DFT results

When Zn8AuCu4 (I4/mmm, #139) is calculated with r2SCAN meta-GGA, the 3d orbital population per Cu atom (occupied states) is 9.8, the normalized first moment of the occupied Cu 3d projected density of states about EF is -3.53 eV, the 5d orbital population per Au atom (occupied states) is 9.8, the normalized first moment of the occupied Au 5d projected density of states about EF is -4.57 eV, the 3d orbital population per Zn atom (occupied states) is 10 and the normalized first moment of the occupied Zn 3d projected density of states about EF is -7.77 eV.
When YNi2B2C (yttrium nickel borocarbide) (I4/mmm, #139) is calculated with r2SCAN meta-GGA, the 2p orbital population per C atom (occupied states) is 3.3 and the normalized first moment of the occupied C 2p projected density of states about EF is -5.04 eV.